Calculated properties

wurtzite ZnO (P63mc), Mg on Zn's site next to Si on Zn's site, charge +2, Cs symmetry, local vibrational mode: the 6th highest of 9 found about its light atoms, mainly a stretch of O-Mg, in a phonon gap by r2SCAN (remark: further local modes may be missing) → kinetic energy distribution (KED) fraction for the Mg atom in the defect 0.30, fraction of the mode's kinetic energy on an O atom 1.66 Å from the defect's Si (largest fraction among 3 such atoms) 0.15, mode kinetic energy fraction on O at 1.66 Å from the defect Si atom (2nd highest value among 3 such neighbors) 0.14, fraction of the mode's kinetic energy on an O atom 1.66 Å from the defect's Si (3rd largest fraction among 3 such atoms) 0.14, normalized kinetic energy distribution (KED) weight in the mode for a neighboring O atom 1.67 Å away from the defect's Si 0.06, normalized kinetic energy distribution (KED) weight in the mode for a neighboring O atom 1.96 Å away from the defect's Mg 0.04
titanium silicon carbide (P6_3/mmc), La diffusion via vacancies, substitutional on the Si site, paired with V_Si by PBEsol on r2SCAN geometries (remark: not checked against measurements; activation energies built on it missed their lab check) → migration barrier within the (001) plane 0.69 eV, maximum saddle-point energy of the dopant-moving jumps, with the lowest dopant–vacancy pair as zero 0.37 eV
interstitial-type O defect near the boundary of non-crystalline ZrO2 on non-crystalline Al2O3, d = 0.2 Å from interface 2 (a-Al2O3 side), Al_1O_1Zr_2 neighbour shell at q = 0, Al_2Zr_1 at q = -2 by HSE06 (remark: one site in one model; the defect moves or rebonds away from this site; its depth differs with its charge) → net spin magnetic moment in charge state -2 0.00 Bohr magnetons, d_min of the O atom (bond to Al, q = -2) 1.776 Å, IAO partial charge on O (charge state -2) -0.88 e
Si(111), with one H on each top Si atom, etch step (*Si)Si(OH)3 + H(g) → *Si• + SiH(OH)3(g) (H• breaking the last Si-Si back bond), 1.15 nm² cell by r2SCAN+rVV10 (remark: a state is metallic, and so sensitive to the k-mesh) → Si-H distance at the transition state (a bond that the reaction forms) 1.81 Å, TS bond distance of the Si–Si bond cleaved in the reaction 2.38 Å, TS imaginary frequency (lower bound) 444 cm⁻¹
AlN, layered hexagonal, buckling suppressed by constraint, cation-site dopants Mg (16.7%) and Hf (16.7%), pinned to the wurtzite polymorph's (0001) surface mesh, biaxial in-plane strain of +2%, cation disorder from a single Al32Mg8Hf8N48 SQS by PBEsol (remark: not checked against measurements) → lattice parameter a 3.309 Å, cell length c 4.409 Å
Ge-Si bond breaking by NH2O⁻(aq) in SiGe modeled as a GeH(SiH3)2-SiH3 cluster, 3 extra explicit H2O, [etchant] = 1 M, direct, adduct-free alternative to the lowest pathway found by PBE0-D3(BJ)/SMD//B3LYP-D4 (remark: this method missed its lab check; ωB97M-V's barriers for Ge and SiGe are far above those from measured etch rates) → Gibbs energy of activation at 25 °C taken as the largest increase from the reactants or any preceding minimum 143.6 kJ/mol
sixth intermediate in the aqueous cleavage of the Si-N bond of Si(NHSiH3)(NH2)2-NH2 (a cluster model of silicon nitride) by two HF, 3 further explicit waters, etchant at 1 mol/L, its parts already together, associative path; at this point: adduct by ωB97M-V/SMD//B3LYP-D4 → Wiberg bond index of the Si–N bond to the leaving group 0.47, intrinsic atomic orbital (IAO) charge on the Si center 1.78 e, IAO charge on the leaving N -0.76 e
zinc-blende Si0.5Ge0.5, (O_i + B_Ge) complex, an ordered alloy, charge -1, Cs symmetry, local vibrational mode: the 6th highest of 11, mostly of atoms other than the defect's O and B by r2SCAN → squared amplitude of the normalized mass-weighted eigenvector on a Si atom 1.59 Å from the defect O 0.49, squared amplitude of the normalized mass-weighted eigenvector on a nearby Ge atom (larger value of 2 such atoms) 0.07, squared amplitude of the normalized mass-weighted eigenvector on a nearby Si atom (larger value of 2 such atoms) 0.07, mode kinetic energy fraction on the smaller contributor of 2 nearby Ge atoms 0.04, mode kinetic energy fraction on the smaller contributor of 2 nearby Si atoms 0.02
a-HfO2 surface, F surface density 6.7 nm⁻², ligand transfer F* + Hhfac → hfac* + HF, which hands hfac to a top Hf atom (originally bonded to 5 F and 1 O), 1.19 nm² surface cell by RPBE//r2SCAN+rVV10 (remark: r2SCAN+rVV10 missed its lab check on barriers; a higher saddle may lie on the way; a lower path may exist; a more strongly bound state lies off this path; one patch of a glass that a learned potential made; the barrier may be largely the molecule's release from another site; the surface is metastable, as it has a lower form) → overall energy barrier, desorption included (largest energy rise from any state to any later state) 0.83 eV
RhCl3 adsorbed on the Cl-precovered (5.9 nm⁻²), Al/Rh-terminated RhAl(110) surface, surface cell area 1.01 nm² by rev-vdW-DF2 (remark: this method missed its lab check on clean surfaces; an adsorbed state may be short-lived) → surface binding energy of the adsorbate, Eb (negative if bound) -3.19 eV
hydroxylated monoclinic ZrO2(-111) with 2.3 singly coordinated (terminal) OH, 2.3 bridging OH and 2.3 H2O per nm², reaction O-H* + ZnEt2 → O-ZnEt* + C2H6 (first ligand exchange), 1.33 nm² surface cell by ωB97M-V//r2SCAN+rVV10 (remark: not checked against measurements) → reactant adsorption energy (negative if bound) -1.07 eV, E(separated products, best site found) − E(separated reactants) -2.00 eV
amorphous In-Zn-O with In:Zn = 1:2, Zn atom (neighbours O at 1.95, 1.95 and 2.01 Å; H at 1.60 Å; nearest metal Zn at 2.67 Å; 1.6 Å from the defect) at an O vacancy holding one H (charge -1; as H on metal; the missing O was bonded to 4 Zn; nearest metals Zn at 1.7 Å, Zn at 1.7 Å, Zn at 1.9 Å, Zn at 2.3 Å and Zn at 3.2 Å) by HSE06 ΔSCF on r2SCAN geometries (remark: not checked against measurements; a learned potential made the glass; it may ionize in a larger cell; metals trap two of the electrons, and in HSE06 such forms are almost never as stable as charge +1; without the cell's charged background, about 0.2 eV higher per unit of positive charge) → ΔEB(Zn 2p) with respect to the pristine-film Zn average 0.30 eV
4H-SiC:Mn (P63mc, 1.56% of Si sites, [Mn] = 7.6×10²⁰ cm⁻³), neutral impurity under periodic boundary conditions, cubic-like (k) site surrounded by 4 C, site-symmetry group 3m, cell held at the undoped r2SCAN lattice, without spin-orbit coupling by r2SCAN (remark: not checked against measurements; another form is close in energy, and other methods may prefer it) → E − E_VBM of the second-lowest minority-spin Mn d level in the conduction band, band average 3.43 eV, energy of the bottom of the second-lowest minority-spin manganese d level in the conduction band above the valence-band maximum 3.15 eV, top of the second-lowest minority-spin Mn d state within the conduction band, measured from the VBM 3.66 eV, filling of the second-lowest minority-spin Mn d level in the conduction band 0.0 %, Mn weight of the second-lowest minority-spin Mn d state in the conduction band 34 %
amorphous In-Zn oxide (In:Zn = 5:1), In atom (bonded to 6 O; 3.64 Å from the defect) (the higher in coupling of 2 such) at an O vacancy (charge 0; the missing O was bonded to 3 In; nearest metals In at 1.6 Å, In at 1.9 Å, In at 2.1 Å, In at 3.6 Å and In at 3.6 Å) by r2SCAN (remark: such values missed their lab check, which had only other elements; a learned potential made the glass) → ¹¹⁵In C_Q 177 MHz, asymmetry parameter of the nuclear quadrupole interaction 0.82
diffusion of the pair of substitutional Ru and a vacancy on Ni sites in bulk CsCl-type NiAl by r2SCAN (remark: not checked against measurements) → migration energy (Em) 3.53 eV
bare CoSi2(111), ending in a Si-Co-Si trilayer, Cl atom (bonded to Si and Co of the surface) of reacted MoOCl4 (split into Cl2MoO (on Co and Si), Cl (on Si) and Cl (on Co and Si)), coverage 0.91 per nm² by RPBE ΔSCF on r2SCAN+rVV10 geometries (remark: not checked against measurements; other products may be lower) → Cl 2p3/2 BE shift (after adding the work function of the surface without adsorbates, reference: Cl attached to Mo in MoOCl4 vapor) -1.77 eV
amorphous HfO2 on amorphous InGa3Zn2O8, O atom (bonded to 1 H at 0.97 Å and 1 In at 2.09 Å with an angle of 106°; bonded to the added H; 2.6 Å into the amorphous InGa3Zn2O8 from the interface) at a Ga vacancy with added 3 H (charge 0; 2.5 Å into the amorphous InGa3Zn2O8 from the interface) in a stack by HSE06 ΔSCF (remark: atoms' shifts narrowly missed their lab check; one small model of the interface) → ΔBE (O 1s, same atom, with defect minus without) 0.77 eV
α-cristobalite SiO2(101) with 4.9 Si-CH3 per nm², etch step (*O)3Si(CH3) + HF(g) + NH3(g) → (*O)3SiF + CH4(g) + NH3(g) (HF replacing CH3, with NH3 as the proton's relay), 1.63 nm² surface cell by transition-state theory on HSE06-D3(BJ)//r2SCAN+rVV10 with a CCSD(T) cluster correction (remark: r2SCAN+rVV10 missed its lab check on barriers) → log10 of the forward rate constant (s⁻¹) at 25 °C, starting from the adsorbed reactant -16.6, log10 of the forward rate constant (s⁻¹) at 250 °C, starting from the adsorbed reactant -4.4, log10 of the forward rate constant (s⁻¹) at 600 °C, starting from the adsorbed reactant 2.1
wurtzite BeO (P63mc), Gd on Be's site by HSE06 (remark: the carriers may be the host's own; this method missed its lab check on levels) → zero-phonon energy for hole capture at a centre of charge 0 7.59 eV, Franck–Condon relaxation energy on hole trapping by the 0 charge state 1.08 eV, mean energy of the phonons coupled to hole capture by a centre of charge 0 104 meV, Huang–Rhys factor (lower bound) for hole capture in the 0 charge state 10.3, crossing-point barrier for nonradiative multiphonon hole capture by the center in charge state 0 9.88 eV, luminescence peak if a centre of charge 0 captures a hole radiatively 6.52 eV
adsorbate-free TiN(100), one impact of a neutral 50 eV Ar atom, incident at 75° from the normal, on a line that passes 1.63 Å from N at the top and 1.45 Å from Ti 0.2 Å below the top, slab at 0 K, depths below the host's highest atom, negative above it by r2SCAN molecular dynamics (remark: one trajectory, not a mean) → projectile kinetic energy Ek at time 0.8 fs 50.02 eV, projectile kinetic energy Ek at time 5 fs 49.98 eV, projectile kinetic energy Ek at time 9.2 fs 49.91 eV, projectile kinetic energy Ek at time 13.4 fs 49.90 eV, projectile kinetic energy Ek at time 17.6 fs 49.83 eV, projectile kinetic energy Ek at time 21.8 fs 49.78 eV
product complex of the gas-phase abstraction SiH(N(CH3)2)3 + O → SiH(N(CH2)(CH3))(N(CH3)2)2 + OH, triplet state by ωB97X-D3(BJ) → d(C–H) for the bond broken by the reaction 2.02 Å, C-H Mayer bond order (bond broken by the reaction) 0.17, d(O–H) for the bond formed by the reaction 1.00 Å, Mayer bond index of the O-H bond that the reaction creates 0.90
beta-gallium oxide (C2/m), (Ca_Ga + Al_Ga) complex, q = 0, S = 1/2, 6-fold and 6-fold coordinated Ga sites with mean O–Ga distances of 2.00 and 2.00 Å, approximate C1 symmetry by DD-PBE0 on HSE06 geometries → integrated spin density summed over all Al sites -0.01 electrons, integrated spin density summed over all Ca sites 0.00 electrons, integrated spin density summed over all Ga sites -0.01 electrons, integrated spin density summed over all O sites 1.02 electrons
clean (110) surface of tungsten, Cl atom (bonded to 3 W of the surface) of reacted SiCl2 (split into ClSi (on W) and Cl (on W)), coverage 0.88 × 10¹⁴ cm⁻² by PBEsol ΔSCF on r2SCAN+rVV10 geometries (remark: its lab check passed, but had no case like this; other products may be lower) → BE(Cl 2p3/2) relative to the Fermi edge with single-line experimental calibration 199.66 eV
amorphous In-Zn-O with In:Zn = 1:5, Zn atom (neighbours O at 1.94, 1.95 and 2.04 Å; nearest metal Zn at 2.76 Å; 1.85 Å from the defect) with the most spin in its sphere at an O vacancy with one H 2.0 Å away (charge 0; as H on metal; the missing O was bonded to 4 Zn; the metals nearest to the vacant site are Zn at 1.9 Å, Zn at 1.9 Å, Zn at 2.3 Å, Zn at 2.4 Å and Zn at 3.4 Å) by HSE06 on r2SCAN geometries (remark: not checked against measurements; a learned potential made the glass; it may ionize in a larger cell; the isotropic part lacks core polarization; this form is never the stable one in HSE06) → isotropic HFCC of ⁶⁷Zn 242 MHz, principal ⁶⁷Zn hyperfine coupling constant of smallest magnitude 232 MHz, principal ⁶⁷Zn hyperfine coupling constant of intermediate magnitude 234 MHz, ⁶⁷Zn HFC tensor principal value of greatest magnitude 260 MHz
bilayer of SnSSe (S-Sn-Se from the bottom) on PtSe2 in AbC AcB stacking, site order bottom to top, uppercase = anion, coherently strained layers by HSE06 on r2SCAN+rVV10 geometries (remark: not checked against measurements) → energy of the valence band top at the Gamma point measured from the vacuum level above -5.732 eV, fraction of the VBM probability density in layer 1 from the bottom 100 %, fraction of the VBM probability density in layer 2 from the bottom 0.00 %, conduction band minimum at M relative to the top vacuum level -4.871 eV, projected weight of the lowest-energy conduction band state on layer 1 from the bottom 2 %, projected weight of the lowest-energy conduction band state on layer 2 from the bottom 98 %
SiH2I2 precursor or reactant on an unpassivated β-Si3N4(0001) surface, coverage 0.67 per nm², reacted: split into SiH2I (on N and Si) and I (on Si), 1 I-Si bond opened by r2SCAN+rVV10 (remark: not checked against measurements; the surface is metastable, as it has a lower form; other products may be lower) → adsorption energy of the reacted state relative to the gas-phase molecule (negative if exothermic) -3.84 eV
bare RuAl(110), ordered monolayer of the thiol C11H25NS (R-SH → RS* + ½ H2, R = 11-aminoundecyl) by optB88-vdW on rev-vdW-DF2 geometries (remark: not checked against measurements; r2SCAN+rVV10's magnetism here may be an artefact; a small difference, which magnifies errors) → incremental reaction energy per added molecule (3.19 → 3.99 nm⁻², negative if exothermic) -3.8 eV, incremental reaction energy per added molecule (3.99 → 5.32 nm⁻², negative if exothermic) -2.8 eV
gaseous Cu(NH3), name: amminecopper by G0W0@ωB97X-D3(BJ)//ωB97X-D3(BJ) (remark: not checked against measurements) → binding energy of occupied level 1 counted down from the HOMO, degenerate levels counted once 5.6 eV, binding energy of occupied level 2 counted down from the HOMO, degenerate levels counted once 8.0 eV, binding energy of occupied level 3 counted down from the HOMO, degenerate levels counted once 8.5 eV, binding energy of occupied level 4 counted down from the HOMO, degenerate levels counted once 8.8 eV, binding energy of occupied level 5 counted down from the HOMO, degenerate levels counted once 13.1 eV, binding energy of occupied level 6 counted down from the HOMO, degenerate levels counted once 13.5 eV
amorphous In-Ga-Zn-O (In:Ga:Zn = 3:1:1), O atom (bonded to 2 In and 1 Ga; 3.90 Å from the defect) at an O vacancy (charge 0; the missing O was bonded to 2 In and 2 Zn; nearest metals Zn at 1.4 Å, Zn at 1.5 Å, In at 2.4 Å, In at 2.6 Å and Zn at 3.6 Å) by r2SCAN (remark: not checked against measurements; a learned potential made the glass; with the core hole its sign may differ) → initial-state chemical shift of the O 1s binding energy from its mean in the defect-free film 0.34 eV, defect-induced initial-state shift in the O 1s binding energy of the same atom -0.03 eV
CHCCHCHCHCCH adsorbed on the Rh(100) surface by optB88-vdW//rev-vdW-DF2 (remark: the same calculation in rev-vdW-DF2 missed its lab check) → formation energy w.r.t. CH4(g) + H2(g) 5.38 eV
aluminum arsenide (F-43m), stretched equally in all directions within (110), thickness unconstrained by r2SCAN → elastic strain energy per atom under a biaxial strain of 0.8% 1.5 meV atom⁻¹, elastic strain energy per atom under a biaxial strain of 2% 9.2 meV atom⁻¹, elastic strain energy per atom under a biaxial strain of 4% 35.6 meV atom⁻¹, elastic strain energy per atom under a biaxial strain of 6% 77.5 meV atom⁻¹, elastic strain energy per atom under a biaxial strain of 8% 133.2 meV atom⁻¹, elastic strain energy per atom under a biaxial strain of 10% 200.2 meV atom⁻¹
tetragonal rutile tin dioxide, Ag_Sn center, charge -1, spin 1, about D2h symmetry, nucleus: O with 3 Sn at 2.04 to 2.08 Å, 4.69 Å from the atom with the most spin, mean of 2 alike by HSE06 → PAW-sphere p spin population of the atom 0.013 electrons